We ran r²SCAN+rVV10 on a neutral Mn-on-Au antisite (site 2 of 3) in MnAu5Cu2 (Pbam) (32-atom cell, from the pure elements) (remark: doubtful: it includes the strain energy of another functional's geometry) and found that its ΔEf is -0.36 eV. When Ga5AlN3Sb3 (Cm) is calculated with MACE-MPA-0 (machine-learned potential), the B0 is 57 GPa. We ran r²SCAN on B6CaCr2 (Immm) and found that its B0 is 222 GPa. We ran r²SCAN on a molybdenum-on-chromium substitution in AuCrPd2 (P4/mmm) (site fraction 1/8) and found that its lattice parameter along the a axis is 4.001 angstrom, its unit-cell edge length c is 3.861 angstrom, its average nearest-neighbor distance at the 12-coordinate dopant site is 2.765 angstrom and its atomic volume change ΔΩ/Ω0 is 0.095 %.